{"compound": "Li8HfO6", "space_group": "R-3, no. 148", "method": "r2SCAN", "crystal density [g/cm^3]": 4.17, "energy relative to the most stable decomposition products [meV per atom]": -1, "cohesion energy [eV/atom]": 4.80}